First-principles data

In the lab, ZnSb2O4 (P42/mbc) shows a = 8.501, c = 5.921 Å (powder, 300 K). According to r2SCAN, schafarzikite-type ZnSb2O4 has a cell length a of 8.537 angstrom and a lattice constant c of 5.958 angstrom.
At the PBE level, Zn5Se2Te3 [R3m] shows a mh* (harmonic average over directions) of 0.195 m₀, a GH of 23.63 GPa, a modulus of elasticity (Hill average) of 60.86 GPa, an elastic stiffness coefficient c11 of 83.73 GPa and an elastic stiffness coefficient c12 of 31.40 GPa.
At the PBEsol level, the (11-20) surface of rhombohedral CdSnTe3 [R3m] (thickness t = 8.8 Å) shows a theoretical band gap of 0.7 eV.
According to PBE, phosphorus substituting for nitrogen (P_{N}) in rhombohedral TiTaCN [R3m] (with 14.3% phosphorus) has a density of electronic states g(E) within roughly 0.4 eV on either side of the Fermi level of 0.346 states/eV per atom.
According to PBEsol, orthorhombic Nb2WCN2 [Amm2] has an E_f of -0.8 eV/atom.
At the GFN1-xTB (tight binding) level, trigonal Ga6N5P [P3m1] shows a GH of 41.64 GPa, a modulus of elasticity (Hill average) of 107.4 GPa, an elastic stiffness coefficient c11 of 143.1 GPa, an elastic stiffness coefficient c12 of 56.02 GPa, an elastic stiffness coefficient c13 of 48.47 GPa and an elastic stiffness coefficient c33 of 175.7 GPa.
According to r2SCAN, the (11-20) surface of rhombohedral IrCu [R-3m] (thickness t = 4.0 Å) has a density of electronic states g(E) within roughly 0.2 eV on either side of the Fermi level of 0.960 states/eV per atom.
According to PBEsol, the (11-20) surface of hexagonal ordered WGe0.5Si0.5 [P-6m2] (thickness t = 7.8 Å) has a density of electronic states g(E) within roughly 0.2 eV on either side of the Fermi level of 0.708 states/eV per atom.